{"formula": "Ti adatom on Mo(211)", "xc": "r2SCAN+rVV10", "remark": "the slab's magnetism may be an artefact", "nearest Mo neighbor distance in the transition-state geometry of the most favorable hop [Å]": 2.42, "hTS of the easiest hop (zero at the clean surface's outermost atom) [Å]": 1.16, "Bader charge at the transition state of the lowest-barrier hop [e]": 0.83, "magnitude of the Hirshfeld atomic spin population N↑ − N↓ of the adatom at the easiest hop's saddle point [μB]": 0.67}